Calculated properties

## amorphous In-Ga-Zn-O (In:Ga:Zn = 1:3:2), Zn atom (bonded to 4 O; 3.38 Å from the defect) at interstitial H (charge +1; as a hydroxyl; nearest metals Ga at 2.3 Å, Zn at 2.4 Å, Ga at 3.3 Å, Zn at 3.3 Å and Zn at 3.4 Å)
LAK on r2SCAN geometries results
remark: such values missed their lab check; a learned potential made the glass
⁶⁷Zn quadrupole coupling C_Q (eQV_zz/h): -7.7 MHz

## H adatom on GaN(0001) with 3/4 of the top-layer Ga atoms capped by OH and 1/4 by H2O, coverage of 0.95 nm⁻²
rev-vdW-DF2//r2SCAN+rVV10 results
remark: not checked against measurements; a self-trapped state could be lower; the gap nearly closes, so it's sensitive to the cell and method; distant slab atoms move, so it may depend on the cell's size; the slab has an unscreened polarization field; the surface is metastable, as it has a lower form
adsorption energy E_ads (negative = exothermic): -1.83 eV
E_ad referenced to 0.5 H2: 0.60 eV

## the reaction CNC(CH2)NC* → CH2CNC* + CN* on Ru(0001) precovered with 9.8 O per nm², 1.02 nm² cell
optB88-vdW//rev-vdW-DF2 results
remark: the same calculation in rev-vdW-DF2 missed its lab check on clean surfaces' barriers; the top lies below the separated reactants or products
activation barrier relative to the adsorbed reactant: 1.18 eV
E_a,rev (from separately adsorbed products): -0.14 eV
transition-state energy relative to that on the clean surface, both referenced to the gas phase: 1.53 eV

## amorphous InGaZnO4 of low density (5.24 g/cm³), O atom (bonded to 3 In; 3.94 Å from the defect) at an O vacancy (charge +2; the missing O was bonded to 1 In and 2 Zn; nearest metals Zn at 2.2 Å, In at 2.4 Å, Zn at 3.0 Å, Ga at 3.1 Å and Ga at 3.2 Å)
r2SCAN meta-GGA results
remark: not checked against measurements; a learned potential made the glass; without the cell's charged background, about 0.2 eV higher per unit of positive charge; with the core hole its sign may differ
initial-state chemical shift of the O 1s binding energy from its mean in the defect-free film: -0.34 eV
O 1s binding energy shift in the initial-state approximation, relative to the same atom without the defect: 0.15 eV

## fcc copper (110) substrate with a thin melt-quenched tantalum overlayer, layer with 26 atoms nm⁻², mean of 2 structures, cell cross-section 108 Å²
r2SCAN meta-GGA results
remark: a learned potential made the layer
average Cu-Ta bonding distance, added atoms to substrate atoms: 2.83 Å

## the aqueous cleavage of the Si-Si bond of SiH2-SiH2 in the ring SiH2(SiH2)4 (a cluster model of amorphous silicon) by F⁻, 3 further explicit waters, etchant at 1 mol/L, an alternative to the lowest path found, associative path
ωB97M-V/SMD//B3LYP-D4 results
remark: this method missed its lab check; rough, as a constrained structure stands in for a saddle
activation free energy at 25 °C (largest rise from the reactants or any earlier minimum): 82.5 kJ/mol

## dissociation step *cyclo[C(CH2CH3)(SiI3)CHCHCHCH] → *C5H4Et + *SiI3 on IrSi(011) (Si-terminated, axes b < a < c)
r2SCAN+rVV10//rev-vdW-DF2 results
remark: the same calculation in rev-vdW-DF2 missed its lab check
activation barrier relative to the adsorbed reactant: 1.29 eV
transition-state energy referenced to the vapor-phase reactant: -0.98 eV

## bare TiN(100), S atom (bonded to H and C, and to Ti of the surface) of intact adsorbed PhSH, coverage 0.86 per nm²
RPBE ΔSCF on r2SCAN+rVV10 geometries results
remark: not checked against measurements
core-level S 2p3/2 binding-energy shift (relative to S bonded to H and C in gaseous PhSH, after adding the adsorbate-free surface's work function): -2.30 eV

## Si_Nb in NbSi2(10-12) (Si termination, depth 4.1 Å)
r2SCAN+rVV10 on rescaled rev-vdW-DF2 geometries results
remark: the same calculation in rev-vdW-DF2 missed its lab check on pure metals
substitutional energy of Si at the Nb site (μ_Si and μ_Nb from the pure solids): 4.43 eV

## Si(100)-(2×1):H with one H per dimer atom, reaction Si-H* + Ru(cymene)(chd) → Si-Ru(cymene)(chd·H)* (Ru(cymene)(chd) = (1,3-cyclohexadiene)(p-cymene)ruthenium), surface cell area 1.18 nm², p = 10 Pa
transition-state theory on optB88-vdW//r2SCAN+rVV10 results
remark: r2SCAN+rVV10 missed its lab check on sticking probabilities; a lower path may exist; crowded by its periodic images; the path runs on past a lower product; the product can fall back, so it assumes a further step that takes 1 s; the saddle covers only part of the step; with estimated vibrations
log10 of the net rate per site in s⁻¹ at 150 °C, for this reaction in the absence of competing ones: -6.2
log10 of the net rate per site in s⁻¹ at 250 °C, for this reaction in the absence of competing ones: -5.8
log10 of the net rate per site in s⁻¹ at 350 °C, for this reaction in the absence of competing ones: -7.1
log10 of the net rate per site in s⁻¹ at 450 °C, for this reaction in the absence of competing ones: -8.0

## cubic Ag (elemental silver) (Fm-3m), Li_Ag at the unstable stacking fault along the 1/6[11-2] slip path on (111)
RPBE on r2SCAN geometries results
remark: not checked against measurements
E_seg at the site nearest the fault plane, negative for binding: -0.002 eV
segregation energy at the lowest-energy site near the fault (negative = bound): -0.002 eV

## a shorted capacitor of polar (Pca21) HfO2 (001) between V(110) electrodes, 8 cation planes thick, bcc V strained to fit the film, abrupt single-domain model, polarization counted from cubic fluorite, at the interface that the polarization points toward
r2SCAN+rVV10 results
remark: not checked against measurements
film–electrode spacing, measured from the outermost cations to the first electrode plane: 2.45 Å
Δz_buckling (first electrode layer): 0.47 Å
QTAIM charge per unit area on the closer half of the electrode: 3.15 e/nm²
average Bader charge of the film's outermost O atoms: -1.35 e
maximum vertical offset Δz of the film's O from its outermost cations (positive toward the electrode): 1.12 Å